Calculated properties

Crystal  Case  Functional  Remark  Result
WCl5 adsorbed on Si(111), with one H on each top Si atom  coverage 0.87 per nm², intact  r2SCAN+rVV10  not checked against measurements  adsorption energy (negative if bound) -0.39 eV
GaCl3 adsorbed on α-cristobalite SiO2(101) with 4.9 single silanols per nm²  coverage 0.61 per nm², intact  RPBE-D3//r2SCAN+rVV10  the same calculation in r2SCAN+rVV10 missed its lab check; counts from the monomer, though the vapour can be largely dimers  adsorption energy (negative if bound) -0.97 eV
atomic F on O-precovered Ru(0001) (7.9 O/nm²)  surface cell area 1.02 nm²  RPBE//rev-vdW-DF2  the same calculation in rev-vdW-DF2 missed its lab check on clean surfaces  adsorption energy E_ads (negative = bound) -3.32 eV; ΔΔE_ads vs. clean surface (positive = weaker binding) 0.41 eV
NO on monoclinic HfO₂(001) after fluorination to 7.6 bridging F per square nanometre  molecular adsorbate, areal density 0.95 nm⁻²  HSE06-D3//r2SCAN+rVV10  not checked against measurements; one of several forms of this termination; the surface is metastable, as it has a lower form  adsorption energy (negative if bound) -0.47 eV
CF/C54-TiSi₂(001) adsorption system with a bare substrate  molecular adsorbate, areal density 0.64 nm⁻²  RPBE  not checked against measurements; may include a relaxation of the slab itself; the thin slab distorts; the surface is metastable, as it has a lower form; at best metastable, as a reacted form is lower in r2SCAN+rVV10  adsorption energy (negative if bound) -4.62 eV
SiH3(NMe2) adsorbed on Mo(110), with half a layer of O in threefold hollows (2×1)  molecular adsorbate, areal density 0.89 nm⁻²  r2SCAN+rVV10  not checked against measurements; at best metastable, as a reacted form is lower in r2SCAN+rVV10  adsorption energy (negative if bound) -1.01 eV
SiMe3F adsorbed on bare α-Al2O3(0001)  coverage 0.73 per nm², intact  ωB97M-V//r2SCAN+rVV10  not checked against measurements; at best metastable, as a reacted form is lower in r2SCAN+rVV10  adsorption energy (negative if bound) -1.42 eV